Calculated properties

r2SCAN+rVV10 run on a-TiO2 slab with 4.1 surface OH per nm², reaction O-H* + TiCl4 → O-TiCl3* + HCl at a full inhibitor layer of butanethiol (bound by BuSH + OH* → C4H9S* + H2O; 2.7 per nm²), 1.46 nm² cell (remark: not checked against measurements; an unconfirmed saddle; one patch of a glass that a learned potential made) finished: saddle-point energy relative to the isolated reactants = -0.66 eV, activation energy from the adsorbed state = 0.93 eV, increase in TS energy caused by the inhibitor, relative to the uninhibited surface, each at its best site = 0.42 eV